SrLaCrO$_4$(110) surface (I4mm), terminated by half a plane of O over SrLaCrO$_2$ by r2SCAN+U => surface formation energy 1.33 J m-2
O$_{15}$S$_2$Sb$_6$ (100) (Ccc2), top layer O, then O, S, SbO, O, O, O, Sb, Sb and O, from the bulk band edges by HSE06 => ionization energy 8.84 eV